At the r2SCAN+rVV10//rev-vdW-DF2 level, MoOF<sub>4</sub>* + Al* → MoOF<sub>3</sub>* + AlF* on Mo(110) (14.3 Al/nm² precoverage) (A = 1.12 nm²) (remark: the same calculation in rev-vdW-DF2 missed its lab check on clean surfaces' barriers; the saddle has no imaginary mode on a rigid slab) shows a transition-state energy relative to that on the clean surface, both referenced to the gas phase of 1.11 eV.
According to r2SCAN+rVV10//rev-vdW-DF2, the reaction HCOOH* → COOH* + H* on Ir(211) precovered with 1.8 CH2CHCH2 per nm² (1.09 nm² cell) (remark: the same calculation in rev-vdW-DF2 missed its lab check on clean surfaces' barriers; the clean surface's value is doubtful) has a transition-state energy relative to that on the clean surface, both referenced to the gas phase of 0.09 eV.
According to rev-vdW-DF2, the reaction Ru(EtCp)(dmpd)* → Ru(EtCp)* + dmpd* on Ru(10-15) precovered with 5.9 CO per nm² (1.69 nm² cell, dmpd: 2,4-dimethylpentadienyl) (remark: this method missed its lab check on clean surfaces' barriers; the barrier may be too high, as the path starts above the reactants' lowest state; the clean surface was searched harder than the layer; only an estimate, as no saddle converged) has a transition-state energy relative to that on the clean surface, both referenced to the gas phase of 0.67 eV.
At the RPBE//rev-vdW-DF2 level, H<sub>2</sub>O<sub>2</sub>(ads) → OOH(ads) + H(ads) on Rh(111) at a CH<sub>2</sub>CHCH<sub>2</sub> precoverage of 3.0 nm⁻² (A = 1.01 nm²) (remark: a reactant or product has no intact minimum; the clean surface's value is doubtful) shows a transition-state energy relative to that on the clean surface, both referenced to the gas phase of 0.22 eV.
According to RPBE//rev-vdW-DF2, the reaction Ni(iPr-dad)2* → Ni(CH3CH(CH3)NCHCHNC(CH3)CH3)(iPr-dad)* + H* on Ni/Si-terminated NiSi(111) precovered with 3.9 CH3 per nm² (1.54 nm² cell, iPr-dad: 1,4-diisopropyl-1,4-diazabutadiene) (remark: it binds differently on the clean surface) has a transition-state energy relative to that on the clean surface, both referenced to the gas phase of 1.34 eV.